Simulation summary

HSE06 run on 4H-silicon carbide, Se substitutional on C (Se_{C}), 4H polytype, charge +1, spin 1/2, on the hexagonal site of C, about Cs symmetry, nucleus: Si with 3 C at 1.84 Å and 1 Se at 2.35 Å, with the most spin (remark: the isotropic part lacks core polarization) finished: isotropic hyperfine constant a(²⁹Si) = -63.6 MHz, axial component b of the ²⁹Si hyperfine tensor (A∥ = a + 2b) = -33.2 MHz